DFT results

Calculations on NaUO4 [R-3m, #166] (+3.6% biaxial strain in the (0001) plane, other dimensions held) with HSE12s yield a mean density of states in a window of roughly ±0.2 eV centred on EF of 0.188 states/eV per atom, an E_strain of 32.09 meV per atom and a half-trace of the in-plane stress tensor (compression negative) of 9.808 GPa.
Calculations on Cu2In3Sn2 [C2/m, #12] with PET-MAD-S 1.6 (machine-learned potential) (remark: without LO-TO splitting) yield a highest Γ-point phonon frequency of 162 1/cm.
Calculations on Cs2LiVI6 [P-3m1, #164] with MS0 yield a mean density of states in a window of roughly ±0.2 eV centred on EF of 0.506 states/eV per atom, a spin polarisation of the electronic states near the Fermi level of 99.96 % and a max. atomic spin moment ms of 2.028 Bohr magnetons.
With GGA-PBEsol, we obtain for Rb2AuCuTe2 [C2/m, #12] an average volume per atom of 38 Å³ per atom.
Calculations on SrZn5Te6 [C2/m, #12] with r²SCAN yield an average volume per atom of 27 Å³ per atom.
Calculations on In3Ga2AlP6 [Pm] with GGA-PBEsol yield an average volume per atom of 23 Å³ per atom.
With GGA-PBEsol, we obtain for Lu6TaO12 [R-3, #148] (-3% biaxial strain in the (0001) plane) an average volume per atom of 12 Å³ per atom.
Calculations on Xe [Im-3m] (+3.6% shear strain between [001] and [110]) with HSE06+BSE yield a binding energy Eb of the lowest-energy direct exciton of 1.589 eV, an optical gap (lowest bright exciton) of 5.751 eV and a refractive index at λ = 589 nm from the Bethe–Salpeter equation of 1.596. In experiments on unstrained Xe (solid, Fm-3m), the exciton binding energy is 1 eV (single crystal, n=1 Frenkel exciton) and the refractive index is 1.443 (at 546.1 nm, solid at the triple point).
With GGA-PBEsol, we obtain for Ag2NiGeSe4 [I-4, #82] (spins ferromagnetic) a net magnetic moment μ of 0.1 μB/atom.
Calculations on MgCdZn2S4 [R3m, #160] with PET-OMAD-S (machine-learned potential) yield an average volume per atom of 21 Å³ per atom.
Calculations on BaLuP2O8 [P-3m1, #164] (at 2 GPa) with PET-OMat-S (machine-learned potential) yield an average volume per atom of 16 Å³ per atom.
Calculations on TiReS4 [P-3m1, #164] (at 2 GPa) with LDA yield a net magnetic moment μ of 0.0 μB/atom.